DFT results

Q: What does PBE give for a two-dimensional structure of Mo₂S₆W [Cm] (1L)?
A: The electron affinity is 3.94 eV.

Task: estimate the rev-vdW-DF2 result for a sheet of Fe2AsI [P4mm] (2 layers).
Answer: average nearest-neighbor distance 2.486 angstrom, distance between the outermost atomic planes 9.811 angstrom and average interlayer spacing 6.168 angstrom

Task: estimate the PBEsol result for the (11-20) surface of CdZnSSe [P3m1] (4.0 Å film).
Answer: ionization potential (IP) 6.11 eV

Task: estimate the PBE result for GeSiW [I4mm].
Answer: density of states within about 0.2 eV of the Fermi energy 0.174 states/eV per atom, ⟨vF⟩ 4.794 10⁵ m/s, Voigt–Reuss–Hill shear modulus 156.9 GPa, E_Hill 372.4 GPa, elastic stiffness c11 362.4 GPa and elastic stiffness c12 127.0 GPa

Q: What does PET-MAD-S 1.6 (machine-learned potential) give for the (0001) surface of Cu3Sn [P63/mmc] (8.4 Å film)?
A: The γ_surf is 1.08 J/m².

Q: What does revPBE give for the (001) surface of rock-salt GeC [Fm-3m] (8.7 Å film)?
A: The vacuum work function is 4.25 eV.

Task: estimate the WC result for P substituting for Te in a sheet of In2TeSe (25% P) (remark: doubtful).
Answer: electron affinity 5.30 eV

Q: What does r2SCAN+rVV10 give for the (110) surface plane of FeV [Pm3̄m] (film thickness 4.0 Å) (remark: doubtful)?
A: The vacuum work function is 4.53 eV.